First-principles data

At the r2SCAN+rVV10 level, Pm-3n Nb3Te(100) on Fm-3m LaN(100) (remark: this method failed a lab check: work of separation) shows a work of interfacial separation of 2.18 J m⁻².
At the r2SCAN+rVV10 level, a cubic SrF₂(111)/rhombohedral Sb₂Te₃(0001) stack shows a work of interfacial separation of 0.245 J m⁻², a minimum distance across the interface d_min of 3.64 Å and an interface dipole (ID) of 0.000658 eV.
According to r2SCAN+rVV10, a cubic YIr₂(111)/orthorhombic FeB(001) stack has a work of interfacial separation of 3.87 J m⁻², a minimum distance across the interface d_min of 2.08 Å and a Φ(YIr₂) − Φ(FeB) of -1.16 eV.
At the r2SCAN+rVV10 level, Pnma SrNbO3(010) on Pnma SrRuO3(010) shows a work of interfacial separation of 3.97 J m⁻², a minimum distance across the interface d_min of 2.10 Å and a Φ(SrNbO₃) − Φ(SrRuO₃) of -2.34 eV.
According to r2SCAN+rVV10, I-42m Cu2ZnGeSe4(101) on F-43m CdSe(110) has a work of interfacial separation of 0.686 J m⁻², a minimum distance across the interface d_min of 2.31 Å and an interface dipole (ID) of 0.250 eV.
According to r2SCAN+rVV10, an orthorhombic RuB₂(001)/orthorhombic YGe(001) stack, fit 4 has a work of interfacial separation of 2.81 J m⁻², a minimum distance across the interface d_min of 2.10 Å and a Φ(RuB₂) − Φ(YGe) of 0.227 eV.
At the r2SCAN+rVV10 level, the In(101)/N-terminated TaN(10−12) (tungsten carbide type) interface shows a work of separation (WoS) of 1.24 J m⁻², a work of adhesion (lesser of the work of separation and twice the metal surface energy) of 1.03 J m⁻², an equilibrium wetting angle θeq of 0 ° and an interface spacing of 1.72 Å.
At the r2SCAN+rVV10 level, an orthorhombic RuP₂(001)/hexagonal MoTe₂(0001) stack shows a work of interfacial separation of 0.894 J m⁻², a minimum distance across the interface d_min of 2.62 Å and an interface dipole (ID) of 0.420 eV.
According to r2SCAN+rVV10, Bi(0001) on N-ended TaN(0001) (tungsten carbide structure) has a work of separation (WoS) of 0.800 J m⁻², a work of adhesion (lesser of the work of separation and twice the metal surface energy) of 0.622 J m⁻², an equilibrium wetting angle θeq of 0 ° and an interface spacing of 2.22 Å.
According to r2SCAN+rVV10, Fm-3m PbS(100) on P4/nmm BiOF(001) has a work of interfacial separation of 0.424 J m⁻², a minimum distance across the interface d_min of 2.70 Å and an interface dipole (ID) of 0.0929 eV.
At the r2SCAN+rVV10 level, a fcc Ni(100)/tetragonal Fe₂B(001) stack, fit 2 shows a work of interfacial separation of 5.62 J m⁻², a minimum distance across the interface d_min of 2.05 Å and a Φ(Ni) − Φ(Fe₂B) of -0.499 eV.
At the r2SCAN+rVV10 level, a cubic YSb(100)/orthorhombic GeSe(100) stack (remark: this method failed a lab check: work of separation) shows a work of interfacial separation of 0.667 J m⁻².
According to r2SCAN+rVV10, a monoclinic Nb₂O₅(001)/hexagonal MoTe₂(0001) stack has a work of interfacial separation of 0.254 J m⁻², a minimum distance across the interface d_min of 3.14 Å and an interface dipole (ID) of 0.188 eV.
According to r2SCAN+rVV10, an orthorhombic LaRh(010)/fcc Cu(100) stack has a work of interfacial separation of 2.15 J m⁻², a minimum distance across the interface d_min of 2.72 Å and a Φ(LaRh) − Φ(Cu) of -1.82 eV.
At the r2SCAN+rVV10 level, an orthorhombic PtSi(011)/orthorhombic Ta₃N₅(001) stack (remark: this method failed a lab check: work of separation) shows a work of interfacial separation of 2.12 J m⁻².
At the r2SCAN+rVV10 level, a B2 TbMg(110)/cubic AlP(110) stack (remark: this method failed a lab check: work of separation) shows a work of interfacial separation of 2.31 J m⁻².
According to r2SCAN+rVV10, Fm-3m ZrO2(111) on R-3m Ba3As2O8(0001) has a work of interfacial separation of 0.733 J m⁻², a minimum distance across the interface d_min of 2.09 Å and an interface dipole (ID) of 2.48 eV.
According to r2SCAN+rVV10, a face-centered cubic Ag(111)/trigonal SrMg₂As₂(0001) stack (remark: this method failed a lab check: work of separation) has a work of interfacial separation of 1.12 J m⁻².
At the r2SCAN+rVV10 level, a rhombohedral TlBiTe₂(10-14)/cubic BN(110) stack shows a work of interfacial separation of 0.346 J m⁻², a minimum distance across the interface d_min of 3.23 Å and an interface dipole (ID) of 0.0949 eV.
According to r2SCAN+rVV10, an antifluorite Ir₂P(100)/palmierite-type Ba₃V₂O₈(01-12) stack, fit 2 (remark: this method failed a lab check: work of separation) has a work of interfacial separation of 1.14 J m⁻².
According to r2SCAN+rVV10, Fm-3m PbS(110) on Pm-3m Ca3PN(110), fit 2 has a work of interfacial separation of 1.36 J m⁻², a minimum distance across the interface d_min of 2.24 Å and an interface dipole (ID) of 1.79 eV.
At the r2SCAN+rVV10 level, Fm-3m Ag(100) on P-3m1 CaZn2P2(0001) (remark: this method failed a lab check: work of separation) shows a work of interfacial separation of 1.22 J m⁻².
At the r2SCAN+rVV10 level, an α-Ta(100)/rhombohedral ZnCO₃(10-14) stack (remark: this method failed a lab check: work of separation) shows a work of interfacial separation of 1.45 J m⁻².
At the r2SCAN+rVV10 level, an orthorhombic Mo₂C(010)/rhombohedral NiS(02-21) stack shows a work of interfacial separation of 3.25 J m⁻², a minimum distance across the interface d_min of 1.90 Å and a Φ(Mo₂C) − Φ(NiS) of -0.975 eV.